Compound & Space group & Theory & Bulk modulus K [GPa] \\
\hline
orthorhombic RuAu5 & Cmmm, orthorhombic & DFT (PBEsol) & 178 \\
trigonal Pb2SrS3 & P-3m1, trigonal & MACE-MPA-0 (machine-learned potential) & 49 \\
YInSTe & R3m & DFT (PBEsol) & 34 \\
tetragonal HfRh4Zn2Si & P4/mmm, tetragonal & PET-MAD-S 1.6 (machine-learned potential) & 202 \\
tetragonal RhNi4Al5 & P4/mmm, tetragonal & DFT (PBEsol) & 181 \\
hexagonal KYPo2 & P63/mmc, hexagonal & DFT (PBEsol) & 27 \\
rhombohedral CdHgZn5Se7 & R3m, rhombohedral & Stillinger-Weber (force field) & 62 \\
monoclinic Al3BNP3 & Cm, monoclinic & DFT (PBEsol) & 106 \\